First-principles data

Q: What does PBEsol give for rhombohedral Cd4SSeTe2 (R3m) (-0.5% equibiaxial strain in (0001))?
A: The softest optical mode frequency at q = 0 (negative if unstable) is 23.17 cm^-1.

Task: estimate the SevenNet-0 (machine-learned potential) result for triclinic Au2BaO3SeSi (P1) (remark: without LO-TO splitting).
Answer: top zone-centre optical mode 832 cm^-1

Task: estimate the r2SCAN result for tetragonal GaIn5S8 (I-4) (at p = 2 GPa).
Answer: dilatation ΔV/V -4.334 %

Q: What does PBEsol give for tetragonal LaP2Y (P4/mmm)?
A: The mean density of states in a window of roughly ±0.2 eV centred on EF is 0.111 states/eV per atom, the GH is 52.46 GPa, the Young's modulus (Voigt–Reuss–Hill average) is 129.9 GPa, the C11 is 147.4 GPa, the C12 is 73.60 GPa and the C13 is 26.24 GPa.

Q: What does r2SCAN give for hexagonal Ca2Cu2GeSi (P-6m2)?
A: The softest optical mode frequency at q = 0 (negative if unstable) is 79.96 cm^-1.

Task: estimate the SevenNet-0 (machine-learned potential) result for tetragonal BaSr3Zn2 (P4mm) (uniaxially strained by -1% along [001]).
Answer: softest optical mode frequency at q = 0 (negative if unstable) 26.10 cm^-1

Q: What does vdW-DF3-opt1 give for CuNi4AlP (P4/mmm) (on the lattice of PdNi4AlP)?
A: The mean density of states in a window of roughly ±0.2 eV centred on EF is 0.446 states/eV per atom.

Q: What does r2SCAN give for MgYAuGa (F-43m) (+1% uniaxial strain along [110])?
A: The volumetric mass density is 7.722 g cm⁻³, the mean nearest-neighbor separation is 2.967 angstrom, the min. Y–1NN distance is 2.976 angstrom, the first-shell Y bond distance (max.) is 2.989 angstrom and the avg. transverse strain εT is -0.303 %.